A vacant Si site (Va_Si) in MgAl2SiN4 (space group I-42m, No. 121) was studied in r2SCAN with HSE06 band edges (remark: further charges may be stable), where its transition level above valence band (+4/+3) equals 0.47 eV, its transition level below conduction band (+4/+3) equals 4.01 eV, its transition level above valence band (+3/+2) equals 1.07 eV, its transition level below conduction band (+3/+2) equals 3.41 eV, its transition level above valence band (+2/-1) equals 1.94 eV and its transition level below conduction band (+2/-1) equals 2.54 eV. Hf on Mg's site in MgO (space group Fm-3m) was studied in HSE06 hybrid DFT, where its emission width at 300 K (hole capture at charge +1) equals 0.77 eV. Within r2SCAN meta-GGA, a random solid solution of ZnTi0.75Ge0.25O3 (space group R-3, No. 148) is found to have a mean nearest neighbour distances (Ti–O) of 1.97 Å and a mean nearest neighbour distances (Ge–O) of 1.91 Å. Within r2SCAN+U, melilite-type Sr2MnGe2O7 (1 0 1) (terminated by O (out of GeO2), with Sr, O, GeO (out of GeO2) and O beneath) is found to have a moment within spheres of topmost atoms (Mn) of 3.93 μB. Within r2SCAN meta-GGA, Ba2LaTaO6 (1 1 -1) (space group C2/m, No. 12) (O-terminated, with LaTaO2 beneath, from the bulk band edges) is found to have an ionization energy of 5.27 eV. Within r2SCAN with HSE06 band edges, Nd replacing Zn (Nd_Zn) in columbite-type zinc metavanadate (growth conditions most conducive to defect formation) is found to have a formation energy with Fermi level in mid gap of 0.87 eV. Within DD-RSH-CAM, H replacing O (H_O) in ZnInGaO4 (IGZO) (space group R3m, No. 160) (at (0, 0, 0.36), Wyckoff 3a) (remark: further charges may be stable) is found to have a transition level above valence band (+1/0) of 4.44 eV and a transition level below conduction band (+1/0) of 0.03 eV. The H interstitial (H_i) in ordered GeSe0.5S0.5 (space group Pmc21, No. 26) (growth conditions most conducive to defect formation) was studied in r2SCAN+rVV10 with HSE06 band edges (remark: further charges may be stable), where its formation energy with Fermi level at valence band top (charge +1) equals 0.85 eV and its formation energy with Fermi level at valence band top (charge -1) equals 2.38 eV. An isolated Al solute atom in face-centered cubic gold was studied in r2SCAN meta-GGA (remark: it replaces Au), where its heat of solution from its element equals -0.78 eV, its heat of solution at saturation equals 0.28 eV, its change of volume equals -2.8 Å³ per solute atom and its strongest binding with a neighbouring vacancy equals 0.07 eV. NiPtIrO6 (10-12) (space group P-31c, No. 163) (terminated by a half layer of O, with 2 O, a half layer of O and PtIr beneath) was studied in r2SCAN meta-GGA, where its surface energy equals 1.23 J/m2. Migration of the Sn interstitial in ZnTe (zinc telluride) (zinc-blende, q = +2) was studied in r2SCAN meta-GGA (remark: this method missed its lab check), where its migration barrier (in all three dimensions) equals 0.99 eV. Ca vacancy in CaB4S7 (space group Pmn21) was studied in HSE06 hybrid DFT (remark: further charges may be stable), where its transition level above valence band (+2/-1) equals 0.88 eV, its transition level below conduction band (+2/-1) equals 2.89 eV, its transition level above valence band (-1/-2) equals 0.93 eV and its transition level below conduction band (-1/-2) equals 2.84 eV. Within HSE06 hybrid DFT, Be on Ga's site next to Li on Ga's site in β-Ga2O3 (space group C2/m) (remark: the host may rearrange around Be_Ga–Li_Ga(+1)) is found to have a net spin moment (charge +1) of 2 μB. Within r2SCAN meta-GGA, an isolated Zn solute atom in Nb3Se4 (space group P63/m, No. 176) (remark: it replaces Nb) is found to have a heat of solution at saturation of 1.34 eV and a change of volume of 7.2 Å³ per solute atom. Within r2SCAN with HSE06 band edges, a Sn-on-Mg antisite defect (Sn_Mg) in MgBeSn2P4 (space group I-4, No. 82) (remark: further charges may be stable) is found to have a unpaired electrons (charge +2) of 0.00, a unpaired electrons (charge +1) of 1 and a unpaired electrons (charge 0) of 0.00. Sc on Mg's site in rock-salt MgSe (space group Fm-3m) was studied in r2SCAN with HSE06 band edges (remark: further charges may be stable), where its emission width at 300 K (hole capture at charge 0) equals 0.36 eV. A random alloy of Sn0.619Pt0.381Se2 (space group P-3m1) was studied in r2SCAN+rVV10, where its mean nearest neighbour distances (Sn–Se) equals 2.70 Å and its mean nearest neighbour distances (Pt–Se) equals 2.52 Å. The (10-10) surface of WFe2 (space group P63/mmc) (ending in half a plane of Fe over 2 Fe and W2Fe) was studied in r2SCAN meta-GGA, where its moment within spheres of topmost atoms (Fe) equals 3.04 μB. Within HSE06 hybrid DFT, ZnHfN2 (11-20) (space group P3m1, No. 156) (ZnHfN2-terminated, with ZnHfN2 beneath, from the bulk band edges) is found to have an electron affinity of 1.28 eV. A vacant Sn site (Va_Sn) in cubic barium metastannate was studied in r2SCAN with HSE06 band edges, where its zero phonon line (hole capture at charge 0) equals 1.32 eV, its relaxation energy (hole capture at charge 0) equals 0.80 eV, its mean phonon energy (hole capture at charge 0) equals 20 meV, its lower bound on the Huang Rhys factor (hole capture at charge 0) equals 39.8, its classical barrier to nonradiative capture (hole capture at charge 0) equals 0.08 eV and its emission peak if radiative (hole capture at charge 0) equals 0.52 eV. Within HSE06 hybrid DFT, Cs3Cr2Br9 (0001) (space group P63/mmc, No. 194) (Cs-terminated, with 3 Br beneath, from the bulk band edges) is found to have an ionization energy of 6.81 eV. Within HSE06 hybrid DFT, Zr on La's site in La2SiO5 (space group P21/c) (site 4e at 0.01 0.12 0.23) is found to have a transition level above valence band (+1/0) of 5.41 eV, a transition level below conduction band (+1/0) of 0.83 eV, a transition level above valence band (0/-1) of 5.74 eV, a transition level below conduction band (0/-1) of 0.50 eV, a transition level above valence band (-1/-2) of 5.91 eV and a transition level below conduction band (-1/-2) of 0.33 eV. Within r2SCAN with HSE06 band edges, C on As's site in Hf2RhIrAs2 (space group Pm) (site 1b at 0.12 0.5 0.88, in the growth that favours it most) (remark: further charges may be stable) is found to have a formation energy with Fermi level at valence band top (charge 0) of 5.29 eV and a formation energy with Fermi level at valence band top (charge -1) of 5.42 eV. The (100) surface of BaZrO3 (space group I4/mcm) (ending in O over BaZrO) was studied in r2SCAN meta-GGA, where its surface energy equals 1.36 J/m2. Within r2SCAN meta-GGA, Y2CoGa8 (1 0 1) (space group P4/mmm, No. 123) (Ga-terminated, with Ga and Y beneath and, on the other side, Ga-terminated, with Y beneath) is found to have a mean surface energy of 1.26 J/m² and a mean tensile surface stress averaged over directions of 1.4 N/m. Within r2SCAN meta-GGA, the (311) surface of RhSn2 (space group Cmce) (ending in Sn over 2 Sn) is found to have a work function of 4.47 eV. O replacing Se (O_Se) in delta-gallium monoselenide (space group P63mc, No. 186) (Wyckoff position 2b at (1/3, 2/3, 0.61), growth conditions that minimize the defect formation energy) was studied in r2SCAN+rVV10 with HSE06 band edges, where its formation energy with Fermi level in mid gap equals 0.98 eV. Within HSE06 hybrid DFT, Li replacing Cd (Li_Cd) in ordered Hg0.25Cd0.75Se (space group P-43m, No. 215) is found to have a transition level above valence band (+1/-1) of 0.24 eV and a transition level below conduction band (+1/-1) of 0.83 eV. Within r2SCAN with HSE06 band edges, As replacing Si (As_Si) in CdSiP2 (cadmium silicon diphosphide) (space group I-42d, No. 122) is found to have a transition level above valence band (+1/0) of 1.46 eV, a transition level below conduction band (+1/0) of 0.56 eV, a transition level above valence band (0/-1) of 1.86 eV and a transition level below conduction band (0/-1) of 0.16 eV. Sr2CoN2 (1 1 0) (space group I4/mmm, No. 139) (Sr2CoN2-terminated, with Sr2CoN2 beneath) was studied in r2SCAN meta-GGA, where its tensile surface stress averaged over directions equals 1.1 N/m. In the lab, Mg3Sb2 (P-3m1) shows an ionisation energy of 3.8 eV (photoemission threshold). The (0001) surface of Mg3Sb2 (space group P-3m1) (ending in half a plane of Mg over Sb, from the bulk band edges) was studied in r2SCAN+rVV10, where its ionization energy equals 3.72 eV. SrP2 (1 1 -1) (space group P21/c, No. 14) (P-terminated, with P, Sr and P beneath, from the bulk band edges) was studied in HSE06 hybrid DFT, where its electron affinity equals 2.54 eV.